Simulation summary

When hexagonal Be2TiScGe2 in No. 194 is calculated with r2SCAN meta-GGA, the magnetic moment is 0.00 μB/atom. We ran r2SCAN meta-GGA on tetragonal Hg5Cu7Rb10Te20 in No. 115 and found that its magnetic moment is 0.00 μB/atom.